Computed values

| formula | symmetry | case | method | remark | result |
|---|---|---|---|---|---|
| an extra Mo atom in amorphous Zn2SiO4 | - | charge +4, mean over cells' lowest sites | r2SCAN meta-GGA | this method missed its lab check; a learned potential made the glass | minimum interatomic distance to Mo 1.90 angstrom |
| second transition state in the aqueous cleavage of the Si-N bond of SiF3-NHSiH3 (a cluster model of silicon nitride) by HF with H3O⁺ | - | 3 further explicit waters, etchant at 1 mol/L, its parts already together, associative path; at this point: H transfer | ωB97M-V/SMD//B3LYP-D4 | - | Si-N WBO (bond to leaving group) 0.64; IAO charge on the central Si atom 2.03 e; IAO-derived partial atomic charge on the N being displaced -1.09 e |
| 4H-SiC | P63mc | B on C's site next to P on Si's site, 4H polytype, charge 0, on the C site with 4 Si at 1.89 Å and the Si site with 4 C at 1.88 to 1.89 Å, atom: C with 1 P at 1.84 Å and 3 Si at 1.91 to 1.92 Å, 1.8 Å from the defect | r2SCAN meta-GGA | - | ground-state q_Bader(C) -2.48 e; Δq_Bader(C) relative to the pristine bulk 0.25 e |
| gas-phase dissociative electron attachment e⁻ + GeMe2(NH2) → GeMe(NH2) + CH3⁻ | - | - | B2GP-PLYP-D3(BJ)//ωB97X-D3(BJ) | not checked against measurements | thermochemical threshold at 0 K 1.51 eV |
| ruthenium metal | P63/mmc | freestanding 1.22-nm-thick (11-20)-oriented thin film, 9 monolayers | r2SCAN meta-GGA | magnetic here, unlike the bulk, perhaps spuriously; functionals differ widely on its moments | density of states at the Fermi level 1.08 states/(eV atom) |
| P21/c monoclinic phase of ZrO2 with Al dopants on 12.5% of cation sites and Ta co-dopants on 12.5% | - | zero stress, one Zr24Al4Ta4O64 special quasirandom structure (SQS) | HSE06 on r²SCAN+rVV10 geometries | not checked against measurements | highest occupied electronic level measured from that of the polar Pca2_1 structure, with energies lined up at the anions 0.02 eV; conduction-band offset relative to the polar Pca21 phase (anion-aligned) -0.26 eV |
| three-Ga-backed N dangling-bond trap near Si3N4 on polar-face GaN | - | 0.9 Å into the GaN from interface 2, the N face, (000-1), of GaN against Si3N4, total charge 0, reaction: N• + H2 → N-H + H | HSE06 hybrid DFT | one path at one site in one model; the released atom ends up bonded, not free; an end point may not be fully relaxed; the path dips below its end; not checked against measurements | EFS − E(DB⁰) − E(H2, gas) -0.52 eV |
| hydroxylated α-cristobalite SiO2(101) (single silanols, 4.9 OH/nm²) | - | gain peak (mostly the N-C stretch of CH3 bonded to N) in the infrared difference spectrum (after less before, reacting groups only, field normal to the surface, 20 cm-1 line width) of the step O-H* + Hf(NEtMe)4 → O-Hf(NEtMe)3* + HNEtMe, simulation cell of 1.6 nm² | r²SCAN+rVV10 | such values missed their lab check in r2SCAN+rVV10; the product may have lower forms | band position (harmonic approximation) 1151 cm^-1 |
| hydrogenated amorphous silicon carbonitride (SiCN:H) with 39% H (modelled as Si36N22C28H54) | - | reaction Si-N + CH3OH → Si-OCH3 + H-N of one molecule with one Si-N bond, lowest found in a search over such bonds | rev-vdW-DF2 on r²SCAN+rVV10 geometries | barely checked against measurements; the glass is a bond-switching model; probably about 0.2 eV too low, to judge by coupled cluster on molecules; the attacked bond doesn't fully break | transition-state energy relative to the gas-phase molecule and pristine glass 0.39 eV |
| amorphous InGaZnO4 of low density (5.24 g/cm³) | - | O atom (bonded to 1 In, 1 Ga and 2 Zn at 1.96 to 2.19 Å), defect-free, quenched sample 6 | r2SCAN meta-GGA | such values missed their lab check; a learned potential made the glass | C_Q(¹⁷O) -1.58 MHz; quadrupolar asymmetry parameter ηQ 0.56 |
| gaseous ZnClI | - | name: chloroiodozinc | ωB97M-V without VV10//ωB97X-D3(BJ) | not checked against measurements | mean electronic polarisability at zero frequency 10.9 Å^3 |
| a-In-Ga-Zn-O (In:Ga:Zn = 1:1:2) containing an H_i defect | - | charge: -1, H–Ga bond: 1.66 Å, H–In bond: 1.87 Å, nearest O to H: 2.34 Å | r2SCAN meta-GGA | a learned potential made the glass; this method's wavenumbers just missed their lab check | highest-frequency H vibrational mode (harmonic) 1854 cm^-1; net charge on H by Bader partitioning -0.46 e |